Simulation summary

Pd2PtP (Pnma) / r2SCAN meta-GGA / width of hyperbolic range 0.00 eV / mean interband ε2 from 800 to 2500 nm 36
La$_2$MgNi$_3$Ga$_4$ (P$\bar{4}$m2) / r2SCAN meta-GGA / width of hyperbolic range 0.00 eV / mean interband ε2 from 800 to 2500 nm 40
Ag$_2$Zn$_3$Al (C2/m) / r2SCAN meta-GGA / width of hyperbolic range 0.00 eV / mean interband ε2 from 800 to 2500 nm 67
NbPd$_6$Pt$_2$ (C2/m) / r2SCAN meta-GGA / width of hyperbolic range 0.00 eV / mean interband ε2 from 800 to 2500 nm 61
Y$_2$RhGa$_3$ (Cm) / r2SCAN meta-GGA / width of hyperbolic range 0.00 eV / mean interband ε2 from 800 to 2500 nm 34
FePd$_2$ (I4/mmm) / r2SCAN meta-GGA / width of hyperbolic range 0.00 eV / mean interband ε2 from 800 to 2500 nm 28
Ba$_2$MgAu$_4$Sn$_3$ (P$\bar{4}$m2) / r2SCAN meta-GGA / width of hyperbolic range 0.00 eV / mean interband ε2 from 800 to 2500 nm 25
La$_8$NiRh$_2$C (P2/m) / r2SCAN meta-GGA / width of hyperbolic range 0.00 eV / mean interband ε2 from 800 to 2500 nm 35
Ba$_2$RhPdIn$_4$ (Amm2) / r2SCAN meta-GGA / width of hyperbolic range 0.00 eV / mean interband ε2 from 800 to 2500 nm 31
NdPt$_2$Si$_2$ (P4/nmm) / r2SCAN meta-GGA / width of hyperbolic range 0.00 eV / mean interband ε2 from 800 to 2500 nm 26
Mg$_2$Pd$_4$Ga$_3$ (C2/m) / r2SCAN meta-GGA / width of hyperbolic range 0.00 eV / mean interband ε2 from 800 to 2500 nm 32
Y4ZnGa3 (P4/mmm) / r2SCAN meta-GGA / width of hyperbolic range 0.00 eV / mean interband ε2 from 800 to 2500 nm 21
YAuTe2 (Amm2) / r2SCAN+rVV10 / width of hyperbolic range 1.03 eV / mean interband ε2 from 800 to 2500 nm 5.1
Ba3CaMg4 (P4/mmm) / r2SCAN meta-GGA / width of hyperbolic range 0.00 eV / mean interband ε2 from 800 to 2500 nm 23
Sc$_2$RuGe (P4/mmm) / r2SCAN meta-GGA / width of hyperbolic range 0.08 eV / mean interband ε2 from 800 to 2500 nm 32
CoNi$_2$Cu (P4/mmm) / r2SCAN meta-GGA / width of hyperbolic range 0.00 eV / mean interband ε2 from 800 to 2500 nm 42
AuZn4 (I4/m) / r2SCAN meta-GGA / width of hyperbolic range 0.00 eV / mean interband ε2 from 800 to 2500 nm 61
orthorhombic SrNbO$_3$ / r2SCAN meta-GGA / width of hyperbolic range 0.00 eV / mean interband ε2 from 800 to 2500 nm 0.31
Sr$_2$MgCu$_2$ (P4/mbm) / r2SCAN meta-GGA / width of hyperbolic range 0.00 eV / mean interband ε2 from 800 to 2500 nm 34
NiRu$_2$ (Cmcm) / r2SCAN meta-GGA / width of hyperbolic range 0.00 eV / mean interband ε2 from 800 to 2500 nm 86
Mg$_2$ZrRh$_2$ (Cmmm) / r2SCAN meta-GGA / width of hyperbolic range 0.00 eV / mean interband ε2 from 800 to 2500 nm 37
AgBi3 (Imm2) / r2SCAN+rVV10 / width of hyperbolic range 0.00 eV / mean interband ε2 from 800 to 2500 nm 56
Ti4PdAg (P4/mmm) / r2SCAN meta-GGA / width of hyperbolic range 0.00 eV / mean interband ε2 from 800 to 2500 nm 34
AgNb$_2$Se$_4$ (P3m1) / r2SCAN+rVV10 / width of hyperbolic range 0.20 eV / mean interband ε2 from 800 to 2500 nm 2.6